PBE gives YScSi2O7 [C2, #5] (-1.5% biaxial strain in the (001) plane) an electron effective mass of 2.04 m_e.
r²SCAN+D4 gives MgZn4O5 [C2/m] (+2.25% uniaxial strain along [001]) an electron effective mass of 0.25 m_e.